Computed values

crystal; case; method; remark; result
Ge•(Si₂Ge) dangling bond near the relaxed Si₀.₇₅Ge₀.₂₅(001)/SiO₂ boundary; 0.9 Å into the Si0.75Ge0.25 from interface 1, total charge +1, reaction: Ge-H + H in a bond of the channel → bare Ge + H2; HISS; "one path at one site in one model; the same calculation in HSE06 missed its lab check"; "forward barrier 1.35 eV; reverse barrier 0.58 eV; reaction energy (final less initial state) 0.77 eV"
the second intermediate in the aqueous cleavage of the Ti-N bond of Ti(OH)3-NHTi(OH)3 (a cluster model of the oxidised surface of a nitride of Ti) by H2SO4; "3 further explicit waters, etchant at 1 mol/L, its parts already together, a path on which the metal first binds the new group; at this point: with the bond whole and a new group other than water on the metal"; ωB97M-V/SMD//B3LYP-D4; -; "Ti-N Wiberg bond order (bond to the leaving group) 0.52; intrinsic atomic orbital charge on the central Ti 1.46 e; intrinsic atomic orbital charge on the leaving N -0.91 e"
c-silicon; point defect Mnᵢ, charge +1, spin 2, about C3v symmetry, nucleus: Si with 4 Si at 2.35 to 2.36 Å, 4.75 Å from the atom with the most spin; r²SCAN on HSE06 geometries; the isotropic part lacks core polarization; "isotropic ²⁹Si hyperfine coupling a 3.03 MHz; axial ²⁹Si hyperfine coupling b (A∥ = a + 2b) -0.27 MHz"
a-Si₃N₄ with an areal density of 4.3 per nm² for NH₂ and 4.3 per nm² for NH; "reaction Mo(CO)6 → MoC6O6(NH2)* (in which the surface's Si-N bond parts, with what it took from the surface in brackets) at a full inhibitor layer of butylamine (bound by BuNH2 → C4H11N*; 1.7 per nm²), 1.16 nm² cell, gas at 10 Pa"; transition-state theory on HSE06-D3(BJ)//r²SCAN+rVV10; "not checked against measurements; its edge-sharing tetrahedra may be unusually reactive; one patch of a glass that a learned potential made; the slab has a lower form; with estimated vibrations"; log10 of the rate constant of the reaction from the adsorbed state in s⁻¹ (250 °C) 0.7